Calculated properties

Formula  System  Functional  Result
initial complex formed between Ta(NH2)2Br3 and NH3 in the gas phase before protolytic cleavage to Ta(NH2)3Br2 and HBr  2S+1 = 1  ωB97X-D3(BJ)  r(Ta–Br) of the scissile bond 2.52 Å; Mayer bond order of the Ta–Br bond broken in the reaction 0.97; r(H–N) of the scissile bond 1.02 Å; Mayer bond order of the H–N bond broken in the reaction 0.96; Ta–N distance (bond formed in the reaction) 2.35 Å; Mayer bond order of the new Ta–N bond made by the reaction 0.43
TS(TaBr5 + Si2Cl6 → Ta(SiCl3)Br4 + SiBrCl3, gas-phase silylation)  along the singlet reaction coordinate  ωB97X-D3(BJ)  length of the Ta-Br bond being cleaved 2.80 Å; Ta-Br Mayer bond order (breaking bond) 0.44; length of the breaking Si–Si bond 2.73 Å; Mayer bond order of the breaking Si-Si bond 0.49; forming Ta–Si bond length 3.28 Å; Mayer bond order of the forming Ta-Si bond 0.21
the gas-phase protolysis TaBr5 + (CH3)3CNH2 → Ta((CH3)3CNH)Br4 + HBr  -  ωB97X-D3(BJ)  bond length r(Ta–Br) (reactant 1, reacting bond) 2.46 Å; MBO of the reacting Ta–Br bond in reactant 1 1.15; q(Ta) (Hirshfeld, reactant 1) 0.48 e; second reactant's reacting H–N bond length 1.02 Å; Mayer bond order of the reacting H-N bond in the second reactant 0.99